Mo8Cr (I4/mmm), +2% biaxial strain in the (001) plane | PBEsol+SOC | mean density of states in a window of roughly ±0.2 eV centred on E_F 0.673 states/eV per atom
HfMoN2 (P-6m2), -0.75% biaxial strain in the (10-10) plane | DFT (r2SCAN) | mean density of states in a window of roughly ±0.2 eV centred on E_F 0.355 states/eV per atom | E(ε) − E(0) 1.701 meV atom⁻¹ | mean in-plane stress σ_∥ (positive = tensile) -3.099 GPa